{"formula": "monoclinic HfO2", "sg": "P21/c", "case": "Ca_Hf–Ta_Hf, charge 0, spin 1/2, about C1 symmetry", "xc": "DFT-HSE06", "remark": "this charge is never the stable one", "net spin magnetization summed over all Ca sites [electrons]": 0.01, "net spin magnetization summed over all Hf sites [electrons]": -0.03, "net spin magnetization summed over all O sites [electrons]": 1.01, "net spin magnetization summed over all Ta sites [electrons]": 0.00}